crystal & space group & case & theory & result \\
\hline
orthorhombic nickel(II) tellurite & Pnma & temperature: 600 & Boltzmann equation in r2SCAN+U & mean relative phonon linewidth at 600 K (BTE, r2SCAN+U) 5.57 % \\
rhombohedral Ge₃Ni₂O₈ & R3̄m & temperature: 600 & Boltzmann equation in r2SCAN+U & mean relative phonon linewidth at 600 K (BTE, r2SCAN+U) 3.59 %; wave-like tunneling fraction of the lattice thermal conductivity at 600 K from the Boltzmann transport equation with r2SCAN+U 9.61 % \\
orthorhombic Ba₃CrO₆ & Cmc2₁ & - & Boltzmann equation in r2SCAN+U & mean relative phonon linewidth at 600 K (BTE, r2SCAN+U) 38.21 % \\